Calculated properties

* CeSrN₂ [R3̄m, #166]: HSE06 Heyd–Scuseria–Ernzerhof (HSE06) bulk modulus B 132 GPa, shear modulus calculated with the HSE06 hybrid functional 67 GPa, E (HSE06) 172 GPa